HISS run on V_In near the HfO2/In-terminated InAs(001) interface, 6.7 Å into the InAs from interface 2, the lower cation-terminated (001) face of InAs against HfO2, at a site bonded to 4 As (remark: one site in one model; one charge is only metastable; the defect moves or rebonds away from this site; a broken-symmetry spin state; the same calculation in HSE06 missed its lab check) finished: transition level above valence band of InAs (0/-1) = 0.61 eV
TASK run on an As vacancy near the interface of Al2O3 on In-terminated InAs(001), 8.2 Å into the InAs from interface 2, the lower cation-terminated (001) face of InAs against Al2O3, at a site bonded to 4 In (remark: one site in one model; the same calculation in HSE06 missed its lab check) finished: transition level above valence band of InAs (+1/-1) = 0.44 eV